First-principles data

DFT-PBEsol predicts that Sc substituting for Zr in ZrAg [R-3m] (1 in 16) has a substitution energy E_sub of -0.04 eV.